Calculated properties

Q: What does rSCAN give for orthorhombic KNaTaNbO6 (Pmmm, No. 47) (remark: doubtful: it includes the strain energy of another functional's geometry)?
A: The KNaNb2O6–KNaTa2O6 mixing energy (P4/mmm endmembers as reference) is 0.353 meV per atom.